Simulation summary

CaGeN2 (Pna2_1) was studied in DFT-r2SCAN, where its upper bound on the theoretical polarization switching field equals 38.4 MV/cm.